DFT results

[DFT-HSE06] h-BN, Mg–vacancy complex (Mg_{B}–Va_{B}) (remark: Mg_B–v_B(+1) can rearrange into a lower defect; Mg_B–v_B can rearrange into a lower defect; v_B can rearrange into a lower defect): binding energy (positive if they attract) (Fermi level at the valence band's top) = 3.28 eV
[DFT-r2SCAN] Sr2CuMnO3S(100) surface in P4/nmm, top layer Sr2CuMnO3S, then Sr2CuMnO3S: work function = 3.26 eV
[DFT-r2SCAN] calcium platinum germanide CaPtGe2 in Cmcm, (100)-oriented surface, top layer CaPtGe2, then CaPtGe2: tensile surface stress averaged over directions = 1.4 N/m
[DFT-r2SCAN] Hf3Zr2Fe2 in C2/m, (001) surface, ending in Hf over Fe: surface energy = 2.05 J/m²
[r²SCAN with HSE06 band edges] TiSiO4 in F-43m, Co at the Ti position (Co_{Ti}): unpaired electrons (charge 0) = 5, unpaired electrons (charge -1) = 4, unpaired electrons (charge -2) = 3
[DFT-r2SCAN] KZn(HPO4)(H2PO4)·H2O(001) surface in P-1, top layer H, then H2O2, from the bulk band edges: electron affinity = 2.00 eV
[DFT-r2SCAN] MgAg3Zn4 intermetallic in Immm, (001)-oriented surface, top layer AgZn, then 2 Zn: work function = 4.13 eV
[r²SCAN+rVV10] silver zirconium telluride Ag2ZrTe3 in C2/m, (40-1)-oriented surface, top layer Te, then half a plane of Ag and Te, from the bulk band edges: ionization potential = 4.97 eV